Simulation summary

crystal & space group & system & functional & remark & result & experiment \\
\hline
Ba₂Au₆SiGe & P4mm & - & PBEsol & - & computed bandgap 0.00 eV & - \\
Ti₃IrCo₂ & P3̄m1 & Mn substituting for Co (MnCo) (site 2 of 3), sublattice concentration 1/12 & PET-OMat-S (machine-learned potential) & - & energy of substitution -0.21 eV & - \\
PbAt₂ & R3̄m & nanosheet, 1L & LDA & - & hole effective mass (harmonic mean over directions) 0.978 m_e & - \\
Ga₆N₂P₃As & P3m1 & neutral Ga vacancy (VGa) (next to 3 N and 1 P), 48 atoms per supercell & PBEsol+D3(BJ) & doubtful: the moment doesn't fit the electron count, so bands are partly filled on this k-mesh & total spin magnetic moment of the cell 1.997 μB; largest local magnetic moment (spin contribution) 0.222 μB & - \\
Zn₄Ge₄Te₃Se & P3m1 & - & LDA & - & electronic DOS in a window of about ±0.4 eV centered on the Fermi energy 0.368 states/eV per atom & - \\
Sc₂BiSbTe₆ & Pm & nanosheet, thickness of 2 layers & rVV10 & doubtful & ionisation energy 3.80 eV & - \\
RaSr₂S₃(101̄0) surface & P3̄m1 & 11.3 Å slab & HSE06 & - & EA 2.44 eV & - \\
SrSnO3 & Imma & - & rMS-RPBEl & - & computed widest gap in the density of states around E_F 2.270 eV; computed energy separation between the highest filled and lowest empty states 2.270 eV & SrSnO3 (perovskite, Pnma): optical gap = 4.06 eV \\
Y5Pd4Ga & P4/mmm & - & PBEsol & - & stiffness matrix element C33 122.9 GPa; stiffness matrix element C44 35.11 GPa; Poisson's ratio from the Hill-averaged bulk and shear moduli 0.334; longitudinal acoustic velocity (polycrystalline average) 4.328 km/s; polycrystalline shear wave velocity 2.161 km/s; θ_D from elastic constants 261.6 K & - \\
ordered Ga₀.₈Al₀.₂Sb & I4̄ & - & TASK & - & m_e* 0.06 m_e & - \\
Ag₃SbTe₄ & C2/m & - & r2SCAN & - & electronic DOS in a window of about ±0.4 eV centered on the Fermi energy 0.416 states/eV per atom & - \\
ZrSe2I2 & - & Hf substituting for Zr in a sheet, 25% Hf & LDA & - & ionisation energy 5.98 eV & - \\